compound, space group, system, functional, remark, result
fluorinated monoclinic HfO2(-111) surface at a F coverage of 18.3 nm⁻², -, "top Hf atom (originally bonded to 6 F; already out on the surface, 6.3 Å from its lattice site) carrying 2 NMe2 (the surface has 2 F fewer), reconstructed surface, 1.31 nm² cell", r²SCAN+rVV10, "includes a rearrangement of the surface; the surface has many rebuilt forms, and lower ones may exist; the surface is metastable, as it has a lower form", "QTAIM charge of the Hf atom 2.58 e; Σq_Bader over the ligands -0.94 e; displacement of the Hf atom away from the surface -0.51 Å; shortest Hf-surface bond distance, d_min 2.14 Å; number of unbroken bonds between the Hf atom and the surface 4"
ordered In0.5Al0.5P, P-4m2, Hf_{Al}, r2SCAN, -, Bader charge on Hf for defect charge state q = +1 1.95 e